Simulation summary

NbLa₂MgO₆(11-20) surface (R-3), d_slab = 8.6 Å
functional: r2SCAN
electron work function: 3.3 eV

Mo₂Ta₂C₃(0 0 1) surface (C2/m), d_slab = 10.4 Å
functional: PBEsol
electron work function: 3.9 eV

TeSe₂, substitutional tantalum impurity at the tellurium site (Ta_Te) in a sheet, 1 of 16 replaced
functional: r2SCAN+D3(BJ)-ATM
remark: doubtful
electron work function: 4.8 eV

Ga3P2As (C2/m), (001) surface, 10.0 Å film
functional: r2SCAN+rVV10
electron work function: 4.5 eV

RhPt2B (Pmmn), (100) surface, 6.9 Å film
functional: SG4
electron work function: 4.8 eV

Ti2Se (C2/m), (100) surface, 6.9 Å film
functional: LDA
electron work function: 4.2 eV

SnSbTe₃ (P2₁/m), atomically thin sheet, 1-layer
functional: PBEsol
electron work function: 4.9 eV

TiMo4 (R-3m), (0001) surface, 18.1 Å film
functional: HLE17
remark: doubtful: the run may have ended in a false, metastable or unconverged electronic or spin state
electron work function: 4.3 eV

HfZr4CN4 (Imm2), (010) surface, 4.6 Å film
functional: PBEsol
electron work function: 2.6 eV

AlZn₃Sc₂(10-10) surface (P6₃/mmc), d_slab = 4.5 Å
functional: HSE06
electron work function: 3.6 eV

Hf2Zr2C3 (P-1), (001) surface, 11.2 Å film
functional: MS-B86bl
electron work function: 2.9 eV

SrCo2GeN (Cmcm), (100) surface, 5.8 Å film
functional: PBEsol
electron work function: 3.8 eV